Task: estimate the an optimally tuned hybrid with spin-orbit coupling result for schiavinatoite (NbBO4).
Answer: calculated band gap 4.73 eV

Q: What does r2SCAN+U give for rhombohedral NaCoAlF6 [#146]?
A: The calculated band gap is 4.04 eV.

Task: estimate the r²SCAN result for tetragonal Mg4ReN5 [#79].
Answer: calculated band gap 1.51 eV

Task: estimate the HSE06 result for KNa(BF4)2 [R32].
Answer: calculated band gap 10.10 eV

Task: estimate the r²SCAN result for rhombohedral CsTbS2 [#166] (remark: 4f levels left out).
Answer: calculated band gap 2.50 eV

Q: What does HSE06 give for trigonal CaMg2F6 [#162]?
A: The calculated band gap is 9.53 eV.

Q: What does HSE06 give for tetragonal NbBe2H9 [#89]?
A: The calculated band gap is 0.00 eV.

Task: estimate the r2SCAN+rVV10 result for hexagonal NaAs2O3Cl [#183].
Answer: calculated band gap 4.25 eV